DFT results

LAK predicts that MgSnZn6O8 in Cm (remark: doubtful: it includes the strain energy of another functional's geometry) has an energy of mixing ΔE_mix (reference states: MgZn3O4 and SnZn3O4, both in space group Cm) of 41.39 meV atom⁻¹.